According to DFT-r2SCAN, Cs<sub>3</sub>BiV<sub>2</sub>O<sub>8</sub> (space group P-3m1) has a formation enthalpy of -2.30 eV/atom.
At the DFT-r2SCAN level, the 121Sb Mössbauer spectrum of Ba<sub>3</sub>LaSb<sub>2</sub>O<sub>9</sub> (space group P-3m1) shows a Sb Mössbauer shift δ (w.r.t. InSb) of 3.02 mm/s, a Sb quadrupole coupling constant of 2.78 mm/s, an EFG V<sub>zz</sub> (Sb) of -6.35 ×10²¹ V/m² and a Sb-site field-gradient asymmetry parameter of 0.00.
At the DFT-r2SCAN level, Ba<sub>8</sub>ZnGe<sub>2</sub> (space group C2/m) shows an orbital-resolved DOS at E<sub>F</sub> for Ba 5d (eV⁻¹ per Ba atom) of 0.37, an orbital-resolved DOS at E<sub>F</sub> for Zn 3d (eV⁻¹ per Zn atom) of 0.003, an orbital-resolved DOS at E<sub>F</sub> for Ge 4s (eV⁻¹ per Ge atom) of 0.012 and an orbital-resolved DOS at E<sub>F</sub> for Ge 4p (eV⁻¹ per Ge atom) of 0.10.
At the DFT-r2SCAN level, CaMg2Ga2N4 (space group Cm) shows an EFG V<sub>zz</sub> (Ca) of 3.08 ×10²¹ V/m², a Ca-site field-gradient asymmetry parameter of 0.18, a magnitude of e²qQ/h at the Ca site of 3.04 MHz and a highest Ca NQR frequency of 0.649 MHz.
According to DFT-r2SCAN, ordered CaIn<sub>0.2</sub>Ga<sub>0.8</sub> (space group P4/mmm) has a lightness in the CIE L*a*b* color space of 84, a color coordinate a* of 4, a b* of 12 and a C*<sub>ab</sub> of 13.
According to DFT-r2SCAN, Mg<sub>2</sub>Al<sub>3</sub>VS<sub>8</sub> (space group R-3m) has a conduction-band effective mass of 4.30 m_0.
At the r2SCAN+rVV10 level, Y<sub>8</sub>Sn<sub>3</sub>Te<sub>4</sub>S (space group R-3m) shows an orbital-resolved DOS at E<sub>F</sub> for Y 4d (eV⁻¹ per Y atom) of 0.42, an orbital-resolved DOS at E<sub>F</sub> for Sn 5s (eV⁻¹ per Sn atom) of 0.002, an orbital-resolved DOS at E<sub>F</sub> for Sn 5p (eV⁻¹ per Sn atom) of 0.11, an orbital-resolved DOS at E<sub>F</sub> for Te 5s (eV⁻¹ per Te atom) of 0.002, an orbital-resolved DOS at E<sub>F</sub> for Te 5p (eV⁻¹ per Te atom) of 0.059 and an orbital-resolved DOS at E<sub>F</sub> for S 3p (eV⁻¹ per S atom) of 0.037.
At the r2SCAN+rVV10 level, Cs<sub>3</sub>Tl<sub>2</sub>NpCl<sub>9</sub> (space group P-3m1) shows a minimum neptunium–chlorine bond distance d<sub>min</sub> of 2.60 Å, a minimum thallium–chlorine bond distance d<sub>min</sub> of 2.90 Å and a minimum cesium–chlorine bond distance d<sub>min</sub> of 3.55 Å.
According to DFT-r2SCAN, La<sub>2</sub>ZnGa<sub>4</sub>Al<sub>3</sub> (space group P-4m2) has an orbital-resolved DOS at E<sub>F</sub> for La 5d (eV⁻¹ per La atom) of 0.43, an orbital-resolved DOS at E<sub>F</sub> for La 4f (eV⁻¹ per La atom) of 0.13, an orbital-resolved DOS at E<sub>F</sub> for Zn 3d (eV⁻¹ per Zn atom) of 0.010, an orbital-resolved DOS at E<sub>F</sub> for Ga 4s (eV⁻¹ per Ga atom) of 0.047, an orbital-resolved DOS at E<sub>F</sub> for Ga 4p (eV⁻¹ per Ga atom) of 0.19 and an orbital-resolved DOS at E<sub>F</sub> for Al 3p (eV⁻¹ per Al atom) of 0.15.
According to DFT-r2SCAN, SrAg<sub>2</sub>In (space group Pnma) has a spectral extent of optical hyperbolicity of 0.00 eV and an average interband ε₂ between 800 and 2500 nm of 39.
According to DFT-r2SCAN, TbCoSi<sub>3</sub> (space group I4mm) has a C<sub>11</sub> of 227 GPa, a C<sub>12</sub> of 74.5 GPa, a C<sub>13</sub> of 84.6 GPa, a C<sub>33</sub> of 256 GPa, a C<sub>44</sub> of 82.0 GPa and a C<sub>66</sub> of 73.7 GPa.
At the r2SCAN shifted to the HSE06 gap level, SrMnN<sub>2</sub> (space group P2<sub>1</sub>/c) shows a RI at 589 nm (4° from the c axis) of 1.79, a refractive index at 589 nm nearly normal to the bc plane of 2.67 and a n<sub>b</sub>(589 nm) of 3.38.
At the DFT-r2SCAN level, YCu<sub>3</sub>Ga<sub>2</sub> (space group Cmmm) shows a bulk modulus K of 116 GPa.
At the DFT-r2SCAN level, Pd<sub>4</sub>Pt<sub>2</sub>Bi (space group C2/m) shows an unscreened free-electron (Drude) plasma energy of 3.81 eV, a minimum unscreened plasma energy over polarizations of 3.48 eV, a plasmonic quality factor −ε<sub>1</sub>/ε<sub>2</sub> at 633 nm of 0.49, a solar absorptivity of the opaque material of 31 %, a T<sub>lum</sub> (film thickness 10 nm) of 21 % and a spectral extent of optical hyperbolicity of 0.00 eV.
According to GW (G₀W₀@r2SCAN), Mg3MnO4 (space group I4/mmm) has a calculated E<sub>g</sub> of 4.06 eV.
According to r2SCAN+rVV10 shifted to the HSE06 gap, KYZnBr6 (space group P-31c) has a static index of refraction (electronic only) of 1.82, an optical dielectric constant of 3.31, a refractive index at 589 nm of 1.86, a Δn(λ → ∞) of 0.032, an optical anisotropy Δn (589 nm) of 0.038 and an Abbe coefficient of 28.
According to DFT-r2SCAN, PdAlIrO<sub>6</sub> (space group P-31c) has a magnetic moment of 0.22 μB/atom.
At the DFT-r2SCAN level, CdAl3(BO3)4 (space group R32) shows a minimum boron–oxygen bond distance d<sub>min</sub> of 1.36 Å, a minimum aluminum–oxygen bond distance d<sub>min</sub> of 1.86 Å and a minimum cadmium–oxygen bond distance d<sub>min</sub> of 2.35 Å.
According to DFT-r2SCAN, LaY<sub>2</sub>Mg<sub>3</sub>Ir<sub>2</sub>Pd (space group Amm2) has a C<sub>11</sub> of 119 GPa, a C<sub>12</sub> of 70.5 GPa, a C<sub>13</sub> of 75.6 GPa, a C<sub>22</sub> of 124 GPa, a C<sub>23</sub> of 62.2 GPa and a C<sub>33</sub> of 116 GPa.
According to r2SCAN+SOC, SrCaNBr (space group R3m) has a hole-band spin splitting of 0.00 meV and a magnitude of the conduction-band spin splitting of 0.00 meV.
According to DFT-r2SCAN, Ca<sub>4</sub>RuGa (space group C2/c) has a lightness in the CIE L*a*b* color space of 78, a color coordinate a* of 2, a b* of 2 and a C*<sub>ab</sub> of 3.
According to DFT-r2SCAN, Y<sub>3</sub>TiGa<sub>12</sub> (space group P4/mmm) has an unscreened free-electron (Drude) plasma energy of 5.32 eV, a minimum unscreened plasma energy over polarizations of 4.85 eV, a lowest bulk plasmon energy of 14.46 eV, a plasmonic quality factor −ε<sub>1</sub>/ε<sub>2</sub> at 633 nm of 0.29, a solar absorptivity of the opaque material of 30 % and a T<sub>lum</sub> (film thickness 10 nm) of 14 %.
According to DFT-r2SCAN, Ca<sub>5</sub>ZnO<sub>6</sub> (space group C2/m) has a band gap pressure coefficient of 61.9 meV/GPa, a calculated volumetric deformation potential of the energy gap of -7.67 eV, a calculated dE_g^dir/d ln V of -7.71 eV and a hydrostatic bulk modulus of 124 GPa.
At the DFT-r2SCAN level, Zr<sub>6</sub>AgAl (space group I4/mmm) shows an ε″ (interband, 0.5 eV) of 54, an ε″ (interband, 0.75 eV) of 45, an ε″ (interband, 1 eV) of 34, an ε″ (interband, 1.25 eV) of 34, an ε″ (interband, 1.5 eV) of 31 and an ε″ (interband, 2 eV) of 20.
At the DFT-r2SCAN level, NbW<sub>5</sub> (space group Cmmm) shows a DOS at E<sub>F</sub> with SOC of 0.37 per eV per atom and an atomization energy per atom with SOC of 7.44 eV/atom.
According to r2SCAN+rVV10 shifted to the HSE06 gap, Tl<sub>2</sub>Pu<sub>2</sub>TiS<sub>6</sub> (space group C2/m) has a static index of refraction (electronic only) of 2.93, an optical dielectric constant of 8.57, a refractive index at 589 nm of 3.08, a Δn(λ → ∞) of 0.390, an optical anisotropy Δn (589 nm) of 0.697 and a lowest photon energy with direct absorption coefficient α<sub>dir</sub> ≥ 1 μm⁻¹ of 1.49 eV.
According to DFT-r2SCAN, HfAgIn (space group Cmcm) has an average interband ε₂ between 800 and 2500 nm of 29.
At the r2SCAN shifted to the HSE06 gap+SOC level, Bi<sub>2</sub>Se<sub>2</sub>S (space group Pnma) shows a static index of refraction (electronic only) of 4.03, an optical dielectric constant of 16.3, a refractive index at 589 nm of 5.07, a Δn(λ → ∞) of 0.406, an optical anisotropy Δn (589 nm) of 0.262 and a lowest photon energy with direct absorption coefficient α<sub>dir</sub> ≥ 1 μm⁻¹ of 1.12 eV.
At the DFT-r2SCAN level, ScPt<sub>2</sub>In (space group P6<sub>3</sub>/mmc) (remark: metallic, and in good metals electrons carry most of the heat) shows a κ<sub>e</sub> (Wiedemann–Franz, 300 K) of 31 W/(m·K), a ratio of bulk modulus to shear modulus of 5.17, a speed of sound (longitudinal) of 3.91 km/s, a transverse sound velocity of 1.53 km/s, an average sound speed v<sub>avg</sub> of 1.74 km/s, a θ<sub>D</sub> of 195 K and a κ<sub>min</sub> of 0.55 W/(m·K).
According to DFT-r2SCAN, Hf<sub>2</sub>TiFe<sub>3</sub> (space group P4/mmm) has a shear modulus G of 88.8 GPa, a modulus of elasticity in tension of 223 GPa, a Poisson's ratio ν of 0.26, a density ρ of 10.9 g/cm3, a hydrostatic bulk modulus of 151 GPa and a universal anisotropy factor A<sub>U</sub> of 0.24.
According to DFT-r2SCAN, BaPdO<sub>2</sub> (space group P4/mmm) has a formation enthalpy of -1.76 eV/atom.
At the DFT-r2SCAN level, SrCo3B2 (space group P6/mmm) shows an average Bader charge of Sr of 1.21 e, an average Bader charge of Co of -0.09 e and an average Bader charge of B of -0.47 e.